oxygen vacancy with an added sulfur atom near the interface of orthorhombic Hf0.5Zr0.5O2(100) deposited on amorphous SiO2, within orthorhombic-phase Hf0.5Zr0.5O2 at a distance of 0.3 Å from interface 1; TASK (remark: one site in one model; the defect moves or rebonds away from this site; includes a wider rearrangement of the stack; its depth differs with its charge; the same calculation in HSE06 missed its lab check); ε(+4/+2) − E_VBM (orthorhombic Hf0.5Zr0.5O2) 1.78 eV
an O vacancy near the interface of orthorhombic Hf0.5Zr0.5O2(100) on amorphous Al2O3, 4.2 Å into the amorphous Al2O3 from interface 1, at a site bonded to 3 Al; HSE06 hybrid DFT (remark: one site in one model; a metastable level; this method missed its lab check); ε(+1/0) − E_VBM (orthorhombic Hf0.5Zr0.5O2) 3.60 eV; EC − ε(+1/0) for orthorhombic Hf0.5Zr0.5O2 1.96 eV; (+1/0) charge transition level above the VBM of amorphous Al2O3 3.12 eV; conduction band minimum of amorphous Al2O3 minus the (+1/0) charge transition level 2.32 eV